{"compound": "Sr6Te3Se2S", "space_group": "C2/m, monoclinic", "system": "temp. 300 K", "method": "r²SCAN+rVV10", "phonon thermal conductivity in the a direction inside one 100 nm grain [W m-1 K-1]": 3.5, "κ_L along b in a single 100 nm grain [W m-1 K-1]": 3.6, "phonon thermal conductivity in the c direction inside one 100 nm grain [W m-1 K-1]": 3.5}
{"compound": "RbLaS2", "space_group": "R-3m, rhombohedral", "system": "temp. 600 K", "method": "r²SCAN+rVV10", "phonon thermal conductivity in the a direction inside one 100 nm grain [W m-1 K-1]": 1.6, "κ_L along b in a single 100 nm grain [W m-1 K-1]": 1.6, "phonon thermal conductivity in the c direction inside one 100 nm grain [W m-1 K-1]": 0.88}
{"compound": "K2NiF4-type calcium orthosilicate", "system": "temp. 300 K", "method": "DFT-r2SCAN", "phonon thermal conductivity in the a direction inside one 100 nm grain [W m-1 K-1]": 13, "κ_L along b in a single 100 nm grain [W m-1 K-1]": 13, "phonon thermal conductivity in the c direction inside one 100 nm grain [W m-1 K-1]": 8.1}
{"compound": "Zr2Ni2GaBi", "space_group": "I-42d", "system": "at 600 K", "method": "DFT-r2SCAN", "phonon thermal conductivity in the a direction inside one 100 nm grain [W m-1 K-1]": 3.2, "κ_L along b in a single 100 nm grain [W m-1 K-1]": 3.2, "phonon thermal conductivity in the c direction inside one 100 nm grain [W m-1 K-1]": 2.6}
{"compound": "Sr2YOsO6", "space_group": "P21/c", "system": "at 600 K", "method": "DFT-r2SCAN", "phonon thermal conductivity in the a direction inside one 100 nm grain [W m-1 K-1]": 1.7, "κ_L along b in a single 100 nm grain [W m-1 K-1]": 1.6, "phonon thermal conductivity in the c direction inside one 100 nm grain [W m-1 K-1]": 1.7}
{"compound": "SmCuS2", "space_group": "P21/c, monoclinic", "system": "temp. 300 K", "method": "DFT-r2SCAN", "phonon thermal conductivity in the a direction inside one 100 nm grain [W m-1 K-1]": 1.1, "κ_L along b in a single 100 nm grain [W m-1 K-1]": 1.4, "phonon thermal conductivity in the c direction inside one 100 nm grain [W m-1 K-1]": 1.3}
{"compound": "CaGeF", "space_group": "R-3m, rhombohedral", "system": "temp. 300 K", "method": "DFT-r2SCAN", "phonon thermal conductivity in the a direction inside one 100 nm grain [W m-1 K-1]": 3.0, "κ_L along b in a single 100 nm grain [W m-1 K-1]": 3.0, "phonon thermal conductivity in the c direction inside one 100 nm grain [W m-1 K-1]": 2.7}
{"compound": "Sr3AlAs3", "space_group": "Cmce, orthorhombic", "system": "temp. 300 K", "method": "r²SCAN+rVV10", "phonon thermal conductivity in the a direction inside one 100 nm grain [W m-1 K-1]": 1.2, "κ_L along b in a single 100 nm grain [W m-1 K-1]": 1.2, "phonon thermal conductivity in the c direction inside one 100 nm grain [W m-1 K-1]": 1.4}